According to r2SCAN+rVV10, the cubic BAs (110)/orthorhombic BiInO3 (010) interface has an interface separation energy of 2.07 J/m^2, a minimum interfacial distance of 1.42 Å and a potential step due to the interface dipole of 1.02 eV.

At the r2SCAN+rVV10 with HSE06 band edges level, a Pu2C3-type Y2C3 (100)/kesterite-type Cu2ZnGeTe4 (001) stack (remark: this method failed a lab check: a barrier's change between two metals on one substrate) shows an n-type Schottky barrier height of -0.04 eV and a p-type Schottky barrier height of 0.43 eV.

According to r2SCAN, a NiAs2 contact on 6H-SiC (000-1) has an interface energy E_int of 1.80 J/m^2.

According to dielectric-dependent PBE0, the interface between amorphous Al0.7Ta0.3O1.8 and SiGe3 (remark: a learned potential made the glass; this method failed its lab check) has a calculated energy gap of the insulator of 6.644 eV.

At the r2SCAN+rVV10 level, the bcc Cr (100)/SnSe (010) (Cmcm) interface shows a minimum interfacial distance of 2.51 Å and a potential step due to the interface dipole of -0.34 eV.

According to r2SCAN with HSE06 band edges, a Nb3In contact on SiGe (001) (remark: this method failed its lab check) has an n-type Schottky barrier height of 0.48 eV and a p-type Schottky barrier height of 0.55 eV.

According to r2SCAN+rVV10 with HSE06 band edges, monolayer ZrSSe stacked on monolayer MoxW1−xSe2 (x = 0.5) (remark: this method failed a lab check: barrier for holes) has a barrier height for holes going from Mo0.5W0.5Se2 to ZrSSe of 0.831 eV.

At the r2SCAN+rVV10 with HSE06 band edges level, the hexagonal MgTe (11-20)/tetragonal WO3 (001) interface shows a barrier height for holes going from MgTe to WO3 of 1.89 eV and a barrier height for electrons going from WO3 to MgTe of 3.34 eV.